Calculated properties

With DFT-PBE, we obtain for AuBiF4 [Cmmm] (remark: doubtful) a direction-averaged hole mass m_h (harmonic mean) of 2.514 m0.
Calculations on Cd2HgZnS4 [P3m1] (+1.6% (0001) biaxial strain, out-of-plane dimension fixed) with DFT (r2SCAN) yield a direction-averaged hole mass m_h (harmonic mean) of 0.336 m0, an energy relative to the unstrained structure of 4.544 meV/atom and a direction-averaged in-plane stress σ_ip (positive for tension) of 2.025 GPa.
Calculations on W4Se5Te3 [Cm] (+2.4% isotropic strain within the (100) plane) with rev-vdW-DF2 yield a direction-averaged hole mass m_h (harmonic mean) of 0.792 m0.
Calculations on MoCr2Si6 [C222] (+0.5% isotropic strain within the (001) plane) with DFT-PBE (remark: doubtful: the gap is so narrow that the bands may be inverted) yield a direction-averaged hole mass m_h (harmonic mean) of 0.744 m0.
With DFT (LDA), we obtain for TiSn3O8 [Immm] a direction-averaged hole mass m_h (harmonic mean) of 1.665 m0.
With DFT-PBEsol, we obtain for Ge3N4 [P31c] (-0.75% uniaxial strain along [1-100]) (remark: doubtful) a direction-averaged hole mass m_h (harmonic mean) of 1.367 m0.
With PW91, we obtain for BaFCl [P4/nmm] (using the PbFCl cell parameters) a direction-averaged hole mass m_h (harmonic mean) of 1.430 m0.
With DFT (LDA), we obtain for Sr2BiNbO6 [I4/m] (pressure: 7.5 GPa) a direction-averaged hole mass m_h (harmonic mean) of 0.419 m0.
Calculations on Li2NbBiO6 [R-3] (under uniaxial strain of +3% in the [0001] direction) with DFT-PBEsol yield a direction-averaged hole mass m_h (harmonic mean) of 1.970 m0, an energy relative to the unstrained structure of 4.537 meV/atom and a uniaxial tensile stress (negative in compression) of 4.654 GPa.
With revPBE, we obtain for Hf2SnPtS8 [P2/m] (-2.4% axial strain along [100] at fixed cross-section) a direction-averaged hole mass m_h (harmonic mean) of 0.641 m0.
Calculations on InGa3Al2N6 [Cm] (under uniaxial strain of -2% in the [100] direction) with DFT-PBEsol yield a direction-averaged hole mass m_h (harmonic mean) of 0.596 m0, an energy relative to the unstrained structure of 3.865 meV/atom and a uniaxial tensile stress (negative in compression) of -5.172 GPa.
With DFT-PBE, we obtain for GaAl5P6 [P3m1] (using the GaAl5As6 cell parameters) a direction-averaged hole mass m_h (harmonic mean) of 0.291 m0.
Calculations on HfGeTe4 [Cmc21] with r2SCAN+rVV10 yield a direction-averaged hole mass m_h (harmonic mean) of 0.372 m0.
With WC, we obtain for In3AlP4 [P-43m] (+1.2% isotropic strain within the (001) plane) a direction-averaged hole mass m_h (harmonic mean) of 0.211 m0, an energy relative to the unstrained structure of 1.797 meV/atom and a direction-averaged in-plane stress σ_ip (positive for tension) of 1.120 GPa.
Calculations on a sheet of SnPt2S2Te3Se with r2SCAN+rVV10 (remark: doubtful) yield a direction-averaged hole mass m_h (harmonic mean) of 0.831 m0.
With DFT-PBEsol, we obtain for trigonal Mg3As2 a direction-averaged hole mass m_h (harmonic mean) of 0.166 m0, a shear modulus (VRH average) of 26.00 GPa, a VRH Young's modulus of 67.68 GPa, an elastic constant C11 of 101.7 GPa and an elastic constant C12 of 48.66 GPa.
With DFT-PBE, we obtain for LiBSiO4 [I-4] (on the lattice of LiBGeO4) (remark: doubtful) a direction-averaged hole mass m_h (harmonic mean) of 2.529 m0.
With GFN1-xTB (tight binding), we obtain for W3MoSe8 [Pmm2] (+0.75% isotropic strain within the (010) plane) a direction-averaged hole mass m_h (harmonic mean) of 0.710 m0, an energy relative to the unstrained structure of 1.308 meV/atom and a direction-averaged in-plane stress σ_ip (positive for tension) of 1.405 GPa.
With rSCAN, we obtain for rock-salt AgCl [Fm-3m] (under uniaxial strain of -0.75% in the [110] direction) (remark: doubtful) a direction-averaged hole mass m_h (harmonic mean) of 0.662 m0.
With DFT (r2SCAN), we obtain for a sheet of Zr2S3Se (isotropic in-plane strain of -0.8%) (remark: doubtful) a direction-averaged hole mass m_h (harmonic mean) of 1.190 m0.
Calculations on Zn2SnGeO6 [R3] (+1.5% biaxial strain in the (10-10) plane, other dimensions held) with DFT-PBE (remark: doubtful) yield a direction-averaged hole mass m_h (harmonic mean) of 2.726 m0.
With DFT-PBE, we obtain for a sheet of Sn3Se5S (isotropic in-plane strain of +2%) a direction-averaged hole mass m_h (harmonic mean) of 0.452 m0, an energy relative to the unstrained structure of 7.141 meV/atom and a mean in-plane 2D stress (positive = tensile) of 1.375 N/m.
Calculations on YLaSiGeO7 [P1] (+3.6% biaxial strain in the (010) plane, other dimensions held) with DFT (r2SCAN) (remark: doubtful) yield a direction-averaged hole mass m_h (harmonic mean) of 2.816 m0.
Calculations on Ga5P2As3 [Cm] (+4.5% axial strain along [100] at fixed cross-section) with DFT-PBEsol yield a direction-averaged hole mass m_h (harmonic mean) of 0.091 m0, an energy relative to the unstrained structure of 18.93 meV/atom and a uniaxial tensile stress (negative in compression) of 6.181 GPa.
With DFT-PBEsol, we obtain for SiGe5N8 [Pm] (+1.6% isotropic strain within the (001) plane) a direction-averaged hole mass m_h (harmonic mean) of 1.570 m0.
With GLLB-SC, we obtain for tetragonal PbTiO3 [P4mm] (-1.5% uniaxial strain along [110]) a direction-averaged hole mass m_h (harmonic mean) of 0.687 m0.
Calculations on a sheet of Sn2SeTe with DFT-PBE (remark: doubtful: the k-points may have missed a band edge, or a crossing of bands) yield a direction-averaged hole mass m_h (harmonic mean) of 0.085 m0.
With DFT-PBE, we obtain for MgZnSi2N4 [P21] (under uniaxial strain of -3% in the [001] direction) (remark: doubtful) a direction-averaged hole mass m_h (harmonic mean) of 1.380 m0.
Calculations on SrAs2O6 [P-31m] with DFT-PBE yield a direction-averaged hole mass m_h (harmonic mean) of 3.136 m0.
With rev-vdW-DF2, we obtain for Ge2SSe [P21/m] (+1.5% axial strain along [010] at fixed cross-section) a direction-averaged hole mass m_h (harmonic mean) of 0.534 m0, an energy relative to the unstrained structure of 1.227 meV/atom and a uniaxial tensile stress (negative in compression) of 1.304 GPa.
When SiC (alpha, wurtzite, P63mc) at ambient pressure is measured, the hole mass is 1 m_e (300 K). Calculations on SiC [P3m1] (pressure: 1.5 GPa) with GFN1-xTB (tight binding) yield a direction-averaged hole mass m_h (harmonic mean) of 0.925 m0.
With PW91, we obtain for BaCaSn2O6 [P4/mmm] (on the lattice of SrCaSn2O6) (remark: doubtful) a direction-averaged hole mass m_h (harmonic mean) of 1.061 m0.